Computed values

Crystal & Space group & Theory & Lowest q = 0 optical phonon frequency ν$_{opt}$ (minus sign if imaginary) [cm^-1] \\
\hline
monoclinic V$_{3}$Ti$_{2}$C$_{4}$ & C2/m & GGA-PBEsol & 223.2 \\
CdZn3Se2Te2 & Cm & GGA-PBEsol & 36.68 \\
tetragonal CuAg$_{3}$La$_{4}$ & P4/mmm & GGA-PBEsol & 36.48 \\
hexagonal Pt$_{3}$SrSi$_{2}$ & P6$_{3}$/mmc & SevenNet-0 (machine-learned potential) & 22.82 \\
tetragonal Cu$_{8}$Ge & I4/mmm & PET-OMat-S (machine-learned potential) & 122.5 \\
orthorhombic Sn$_{2}$InAg$_{3}$ & Cmcm & GGA-PBEsol & 32.98 \\
tetragonal Pd$_{3}$FeTi$_{4}$ & P4/mmm & GGA-PBEsol & 54.54 \\
rhombohedral CoFe$_{2}$Mn$_{2}$ & R-3m & GGA-PBEsol & 106.0 \\
rhombohedral AlZn$_{2}$Pt$_{4}$La & R-3m & GGA-PBEsol & 57.27 \\
rhombohedral OsBaF$_{6}$ & R-3 & SevenNet-l3i5+D3(BJ) (machine-learned potential) & 79.13 \\
trigonal Co$_{2}$RhMo & P3m1 & SevenNet-l3i5 (machine-learned potential) & 72.55 \\
Hf3FeRh2 & P4/mmm & PET-OMat-S (machine-learned potential) & 54.64 \\
tetragonal ZnZrSc$_{4}$ & P4/mmm & GGA-PBEsol & 71.18 \\
tetragonal In$_{3}$Sr$_{2}$Ba & P4/mmm & GGA-PBEsol & 55.73 \\
LaCu2Zn4 & I4/mmm & MACE-MPA-0 (machine-learned potential) & 60.52 \\
orthorhombic Al$_{3}$Ga$_{2}$As$_{4}$Sb & Imm2 & PET-MAD-S 1.6 (machine-learned potential) & 54.77 \\